LaRhGeSi (P21/m) by r²SCAN => interband ε2 (0.5 eV) 53, interband ε2 (0.75 eV) 30, interband ε2 (1 eV) 24, interband ε2 (1.25 eV) 20, interband ε2 (1.5 eV) 21, interband ε2 (2 eV) 16